Computed values

[DFT (LDA)] AgAlS2 (P-4m2) (remark: doubtful: it includes the strain energy of another functional's geometry): energy relative to the I-42d order = 32.10 meV/atom
[rigid-ion Morse (force field)] LiAlO2 (Aem2): energy relative to the I-42d order = 62.08 meV/atom
[mBEEF] ZnSnAs2 (Pmm2) (remark: doubtful: it includes the strain energy of another functional's geometry): energy relative to the I-42d order = 3.821 meV/atom
[r2SCAN-L] CdGeP2 (Amm2) (remark: doubtful: it includes the strain energy of another functional's geometry): energy relative to the I-42d order = 127.1 meV/atom
[MACE-MPA-0 (machine-learned potential)] NiGaSe2 (Pmn2_1): energy relative to the I-42d order = 38.67 meV/atom
[DFT-PBEsol] CdZnTe2 (Pmm2): energy relative to the I-42d order = 7.345 meV/atom
[MACE-MPA-0 (machine-learned potential)] AgGaSe2 (Aem2): energy relative to the I-42d order = 43.45 meV/atom